Formula & Space group & Functional & Remark & Result & expt. \\
\hline
Rb4CuZn3F12 & I4/mmm & r2SCAN & - & NN Cu–F separation 1.91 angstrom; NN Zn–F separation 2.01 angstrom; NN Rb–F separation 2.90 angstrom & - \\
Ta6MoPd & I4/mmm & r2SCAN & metallic, and in good metals electrons carry most of the heat & B/G 2.59; longitudinal elastic wave velocity (v$_{l}$) 4.63 km/s; v$_{t}$ 2.34 km/s; mean sound speed 2.62 km/s; Debye temperature T$_{D}$ 302 K; κ$_{ph}$,min 0.78 W/m·K & - \\
CaAg$_{2}$V$_{4}$O$_{12}$ & P4/nbm & r²SCAN shifted to the HSE06 gap & - & zero-frequency electronic refractive index 2.18; ion-clamped dielectric constant 4.76; n at 589 nm 2.32; birefringence Δn at long wavelengths 0.105; Δn(589 nm) 0.140; Abbe number V$_{d}$ 9.1 & - \\
Ca2MgIn & P4/mmm & r2SCAN & - & formation energy -0.36 eV/atom & - \\
MnFeP$_{2}$ & Pmc2$_{1}$ & r2SCAN & - & elastic stiffness C44 154 GPa; elastic stiffness C55 147 GPa; elastic stiffness C66 134 GPa & - \\
CaScPuO$_{6}$ & P-31c & r²SCAN+U & - & formation energy -3.00 eV/atom & - \\
NaMnBO$_{3}$ & C2/c & r²SCAN+U shifted to the HSE06 gap & - & direct absorption onset at α = 1 μm⁻¹ 5.46 eV; calculated energy difference ΔE (absorption onset minus band gap) 1.16 eV; direct absorption onset at α = 10 μm⁻¹ 6.02 eV; optical absorption coefficient for vertical transitions at a wavelength of 589 nm 0.00 per μm; theoretical maximum power conversion efficiency of a 0.5 μm thick solar cell from direct absorption 0.0 % & - \\
rubidium tetrachloromanganate(II) & I4/mmm & r²SCAN+U+rVV10 & - & largest on-site spin moment (sphere-integrated) 4.45 Bohr magnetons & ordered moment 4.4 μB (tetragonal, for Mn, 4.2 K) \\
BaMg$_{3}$Sn$_{2}$ & C2/m & r2SCAN & - & abs. cross section per particle volume (small sphere in water, 400–700 nm) 11 μm²/μm³; abs. cross section per particle volume (small sphere in water, 700–1350 nm) 3.7 μm²/μm³ & - \\
HfNbS$_{4}$ & P2/m & r²SCAN+rVV10 & - & per-atom electron population of the occupied Hf(5d) states 2.7; per-atom electron population of the occupied Nb(4d) states 3.8; per-atom electron population of the occupied S(3p) states 4.5; normalized first moment of the occupied S 3p projected density of states about E$_{F}$ -3.61 eV & - \\
Se$_{2}$O$_{2}$F$_{2}$ & C2 & r²SCAN+rVV10 & - & formation energy -1.05 eV/atom & - \\
TlGaCl$_{5}$ & P-1 & r²SCAN+rVV10 & - & E above hull 30 meV per atom; cohesive energy 2.94 eV/atom; density 3.65 g/cm^3; spin-orbit-corrected formation energy per atom -1.211 eV/atom & - \\